crystal  system  method  height of Si above the clean surface's top atoms [Å]  distance from Si to the nearest Rh [Å]  Bader charge of Si [e]
chemisorbed Si on stepped Rh(211)  1.4 silicon atoms per square nanometre, energetically most favourable site  rev-vdW-DF2  0.46  2.37  0.69